HfWSe2Te2 [P-6m2] by DFT-HSE06 => calculated band gap E_g 0.00 eV